Calculated properties

Sc2TaNbO8 (space group C2)
functional: PBEsol
E_f: -3.2 eV atom⁻¹